DFT results

Crystal	System	Theory	Remark	Result
β-Si$_{3}$N$_{4}$ (10$\bar{1}$0) surface without adsorbates	surface Si atom (bonded to 3 N and H; 0.3 Å above the adsorbate-free surface's top heavy atom) beside intact adsorbed ZnEt2, coverage 0.76 × 10¹⁴ cm⁻²	r²SCAN+rVV10	at best metastable, as a reacted form is lower	smallest bond length d(Si–N) 1.67 Å; longest Si-N bond distance 1.69 Å; length of the Si–H bond 1.68 Å
GaAs(110) (clean surface)	Si atom (bonded to 2 N and 2 C) of intact adsorbed SiMe2(NMe2)2, coverage 0.74 × 10¹⁴ cm⁻²	r²SCAN+rVV10	-	smallest bond length d(Si–N) 1.70 Å; longest Si-N bond distance 1.85 Å; smallest bond length d(Si–C) 1.86 Å; longest Si-C bond distance 1.87 Å; height relative to the topmost heavy atom of the surface before adsorption 3.2 Å